First-principles data

According to r²SCAN, a (100) slab of orthorhombic MoPRu (P termination above Ru) has an outer atoms move out from slab middle (P) of -0.36 Å.
According to r2SCAN with HSE06 band edges, an In_{Sc} center in B2InO6Sc (R-3, no. 148) (in the growth that favours it most) (remark: further charges may be stable) has a formation energy with Fermi level at valence band top (charge 0) of 0.07 eV.
At the DD-RSH-CAM level, a Te_{Sb} center in Ba2InSbSe5 (Cmc21, no. 36) (remark: By its imaginary polar vibration the perfect crystal would distort at 0 K, and these numbers are for the undistorted form) shows a transition level above valence band (+1/-1) of 0.95 eV and a transition level below conduction band (+1/-1) of 0.76 eV.
According to r2SCAN with HSE06 band edges, a V_{Se} center in Mg2SSe (R-3m, no. 166) (remark: further charges may be stable) has a zero phonon line (hole capture at charge +1) of 2.05 eV, a relaxation energy (hole capture at charge +1) of 0.87 eV, a mean phonon energy (hole capture at charge +1) of 31 meV, a lower bound on the Huang Rhys factor (hole capture at charge +1) of 27.6, a classical barrier to nonradiative capture (hole capture at charge +1) of 0.40 eV and an emission peak if radiative (hole capture at charge +1) of 1.18 eV.
At the r²SCAN level, Ga2Al4O9 (P-3c1) shows a formation energy of -2.9 eV/atom.
At the r²SCAN level, a (100) slab of Ba4HfO12Ti3 (I4mm, no. 107) (HfTi3O8 termination above Ba4O4 and, on the other side, Ba4O4 termination above HfTi3O8) shows a mean surface energy of 1.14 J/m², a filled surface states above valence top of 0.97 eV and a mean tensile surface stress averaged over directions of 2.0 N/m.
At the r2SCAN with HSE06 band edges level, Li on Sr's site in Sr3O(CO4) (I4/mcm) (site 8h at 0.18 0.68 0, in the growth that favours it most) shows a formation energy with Fermi level at valence band top (charge +1) of 0.33 eV and a formation energy with Fermi level at valence band top (charge -1) of 2.58 eV.
At the r²SCAN level, a dilute Mg impurity in CuAu-I-type IrMn (remark: it replaces Mn) shows a heat of solution at saturation of 0.36 eV and a change of volume of 3.0 Å³ per solute atom.